Calculated properties

a near-interface Ge dangling bond with two Si and one Ge back-bonds at SiO2 on strain-relaxed Si0.25Ge0.75(001) (1.4 Å into the Si0.25Ge0.75 from interface 1, total charge +1, reaction: Ge-H + H in a bond of the channel → bare Ge + H2) was studied in r²SCAN (remark: one path at one site in one model; the same calculation in HSE06 missed its lab check), where its reverse barrier equals 0.88 eV.
a regular Hf-O bond near the interface of HfO2 on Si(001) (1.7 Å into the amorphous HfO2 from interface 1, the upper (001) face of Si against HfO2, total charge 0, reaction: among the atoms of Hf-O + H2, a step that breaks Si-O and H-H and forms Si-H, O-Hf and O-H) was studied in r2SCAN+rVV10 (remark: one path at one site in one model; a more direct path may be much lower; an end point may not be fully relaxed; more than one step, with one saddle converged; not checked against measurements), where its reverse barrier equals 0.95 eV.
The reaction AsH3(g) → AsH2* + H* (dissociative adsorption) at two neighbouring rebonded atoms at a step's foot (bare Si and bare Si) on clean, stepped (001) surface of silicon (2×1, SB steps, rebonded edge) (4.73 nm² cell) was studied in r2SCAN+rVV10 (remark: this method missed its lab check on barriers; a structure isn't fully relaxed; the steps were kept buckled, though a level form with spins is lower in some methods), where its reverse barrier equals 2.33 eV.
an O vacancy near the interface of nitrided SiO2 on Si(001) (0.2 Å into the amorphous SiO2 from interface 1, total charge 0, reaction: Si-Si + H2 → Si-H + H-Si) was studied in HSE06 (remark: one path at one site in one model; an end point may not be fully relaxed; more than one step, with one saddle converged; not checked against measurements), where its reverse barrier equals 1.87 eV.
Within r2SCAN+rVV10, the reaction O-H* + O-Zr(NMe2)3* → (O)2Zr(NMe2)2* + HNMe2 (later ligand exchange; following O-H* + Zr(NMe2)4 → O-Zr(NMe2)3* + HNMe2; the grafted Zr is bonded to one O of the surface) on amorphous SiO2 surface with an OH density of 4.1 nm⁻² (1.45 nm² cell) (remark: this method missed its lab check on barriers; may be largely strain; one patch of a glass that a learned potential made; other bonds change too) is found to have a reverse barrier (from the adsorbed products) of 1.86 eV and an overall barrier (largest rise from any state to a later one, desorption included) of 0.70 eV.
The etch step *InF + F2(g) → *InF-F + F (on 1 P) (F2 splitting its F-F bond; once the site has reacted with 1 F2) on clean InP(110) slab (1.47 nm² cell) was studied in ωB97M-V//r2SCAN+rVV10 (remark: not checked against measurements; a barrierless path may exist; a higher saddle may lie on the way; a lower path may exist; the saddle covers only a later part of the step; the saddle covers only part of the step), where its reverse barrier equals 0.09 eV.
The reaction H* + H* → H2(g) (recombinative desorption) at two neighbouring top atoms (Si-H and Si-H) on H-terminated 4H-SiC(0001) (0.98 nm² cell) was studied in ωB97M-V//r2SCAN+rVV10 (remark: r2SCAN+rVV10 missed its lab check on barriers; a spin crossing wasn't calculated; a structure isn't fully relaxed; its electronic state is in doubt), where its reverse barrier (from the adsorbed products) equals 0.03 eV.
a Ga dangling bond (backed by three N) near the interface of HfO2 on GaN(0001) (0.7 Å into the GaN from interface 1, the Ga face, (0001), of GaN against HfO2, total charge 0, reaction: Ga• + H2 → Ga-H + H) was studied in LC-ωPBE (remark: one path at one site in one model; the end was held apart, and is no minimum; the released atom ends up bonded, not free; a doubtful saddle; no saddle lies above both ends; not checked against measurements), where its reverse barrier equals 0.00 eV.
Within r²SCAN, O-vacancy defect near the interface of an amorphous Al2O3 film on amorphous SiO2 (2.1 Å into the amorphous Al2O3 from interface 1, total charge +1, reaction: H in the O vacancy → the vacancy + H on a nearby anion) (remark: one path at one site in one model; the products have a lower arrangement; not checked against measurements) is found to have a reverse barrier of 0.34 eV and a reaction energy (final less initial state) of 2.66 eV.
Within RPBE, a threefold-coordinated Ga atom with one dangling bond and three N neighbours, near the interface between Si3N4 and GaN(1-100) (0.7 Å into the GaN from interface 1, total charge 0, reaction: Ga• + H2 → Ga-H + H) (remark: one path at one site in one model; the end was held apart, and is no minimum; a doubtful saddle; no saddle lies above both ends; not checked against measurements) is found to have a reverse barrier of 0.00 eV.
Within HISS, a regular Si-O bond near the interface of SiO2 on Si0.75Ge0.25(001) strained to Si (0.6 Å into the Si0.75Ge0.25 from interface 1, total charge 0, reaction: Si-O + H2 → Si-H + H-O) (remark: one path at one site in one model; not checked against measurements) is found to have a reverse barrier of 0.80 eV.
Within LC-ωPBE, a Si dangling bond (backed by two C and one N) near the interface of nitrided SiO2 on 4H-SiC(11-20) (0.6 Å into the 4H-SiC from interface 1, total charge 0, reaction: Si• + HF → Si-F + H) (remark: one path at one site in one model; the products have a lower arrangement; not checked against measurements) is found to have a reverse barrier of 1.17 eV and a reaction energy (final less initial state) of -0.37 eV.
The reaction O-H* + SiH2(NEt2)2 → O-SiH2(NEt2)* + HNEt2 (first ligand exchange) on hydroxylated monoclinic ZrO2(-111), with 4.5 bridging OH per nm² (1.33 nm² cell) was studied in HSE06-D3(BJ)//r2SCAN+rVV10 (remark: r2SCAN+rVV10 missed its lab check on barriers; a higher saddle may lie on the way; the by-product is still bonded), where its reverse barrier (from the adsorbed products) equals 0.01 eV.
an O vacancy near the interface of amorphous Al2O3 on bixbyite In2O3(001) (7.2 Å into the bixbyite In2O3 from interface 2, total charge 0, reaction: the O vacancy + H2 → 2 H on its cations) was studied in RPBE (remark: one path at one site in one model; an end point may not be fully relaxed; not checked against measurements), where its reverse barrier equals 1.11 eV.
intact Zr–O bond near the amorphous ZrO2/amorphous SiO2 interface (2.1 Å into the amorphous ZrO2 from interface 1, total charge 0, reaction: Zr-O + H2O → Zr-OH + H-O) was studied in r²SCAN (remark: one path at one site in one model; the bonds that change differ from those named; an end point may not be fully relaxed; may include a change elsewhere in the stack; more than one step, with one saddle converged; the path dips below its end; not checked against measurements), where its reverse barrier equals 0.49 eV.
Within HISS, a Ge dangling bond (backed by two Ge and one O) near the interface of Al2O3 on Ge(001) (0.3 Å into the Ge from interface 2, the lower (001) face of Ge against Al2O3, total charge 0, reaction: Ge• + HF → Ge-F + H) (remark: one path at one site in one model; the released atom ends up bonded, not free; not checked against measurements) is found to have a reverse barrier of 0.22 eV.
The reaction SiMe3(NMe2) → SiMe3* + NMe2* (dissociative adsorption) on clean monoclinic WO3(001) (1.08 nm² cell) was studied in RPBE//r2SCAN+rVV10 (remark: r2SCAN+rVV10 missed its lab check on barriers; a structure isn't fully relaxed; the path was followed in a higher electronic state), where its reverse barrier equals 1.59 eV.
The etch step *In + *OH + HBr(g) → *In-Br + H2O(g) (HBr turning OH into H2O, with its Br going to In; once the site has reacted with 1 HBr) on pristine amorphous InGaZnO4 surface (1.16 nm² cell) was studied in HSE06-D3(BJ)//r2SCAN+rVV10 (remark: not checked against measurements; one patch of a glass that a learned potential made; other bonds change too; the reference surface relaxed to a lower form), where its reverse barrier (from the adsorbed products) equals 1.43 eV and its overall barrier (largest rise from any state to a later one, desorption included) equals 1.24 eV.
Within HISS, a Si dangling bond (backed by two Si and one O) near the interface of HfO2/SiO2 on Si(001) (0.5 Å into the Si from interface 4, the lower (001) face of Si against SiO2, total charge 0, reaction: Si-H + H2S → Si-SH + H2) (remark: one path at one site in one model; the products have a lower arrangement; not checked against measurements) is found to have a reverse barrier of 1.18 eV and a reaction energy (final less initial state) of 0.61 eV.
Within HSE06-D3(BJ)//r2SCAN+rVV10 with a ωB97M-V cluster correction, the reaction SiH3(g) + Cl* → SiH3Cl(g) (abstraction by a radical) at a surface Ge atom on chlorine-passivated germanium (111) surface (1.25 nm² cell) (remark: r2SCAN+rVV10 missed its lab check on barriers; its electronic state is in doubt) is found to have a reverse barrier (from the adsorbed products) of 1.58 eV and an overall barrier (largest rise from any state to a later one, desorption included) of 0.37 eV.
The etch step *Zn + *OH + HF(g) → *Zn-F + H2O(g) (HF turning OH into H2O) on hydroxylated wurtzite ZnO(0001), with 5.6 bridging OH per nm² (1.08 nm² cell) was studied in rev-vdW-DF2//r2SCAN+rVV10 (remark: not checked against measurements; a higher saddle may lie on the way; the polar slab has an unscreened field; the product is barely a minimum; the saddle covers only a later part of the step; the saddle covers only part of the step), where its reverse barrier (from the adsorbed products) equals 0.01 eV.
O-vacancy defect near the interface of an amorphous ZrO2 film on amorphous Al2O3 (1.9 Å into the amorphous Al2O3 from interface 1, total charge +1, reaction: H in the O vacancy → the vacancy + H on a nearby anion) was studied in HISS (remark: one path at one site in one model; the products have a lower arrangement; not checked against measurements), where its reverse barrier equals 1.32 eV.
O-vacancy defect near the interface of an amorphous HfO2 film on amorphous InGa3Zn2O8 (1.0 Å into the amorphous HfO2 from interface 1, total charge 0, reaction: the O vacancy + H2 → 2 H on its cations) was studied in HISS (remark: one path at one site in one model; the H2 is bound to the site; an end point may not be fully relaxed; more than one step, with one saddle converged; the path dips below its end; not checked against measurements), where its reverse barrier equals 1.79 eV.
Within r2SCAN+rVV10, the ligand transfer O* + SOCl2 → O-SOCl* + Cl*, which hands Cl to a top Cu atom (originally bonded to 1 O) on clean Cu2O(111) slab (1.24 nm² cell) (remark: not checked against measurements; a higher saddle may lie on the way; a lower path may exist; the path was followed in a higher electronic state; the saddle covers only a later part of the step; the saddle covers only part of the step; the saddle may be that of another motion) is found to have a reverse barrier of 1.03 eV.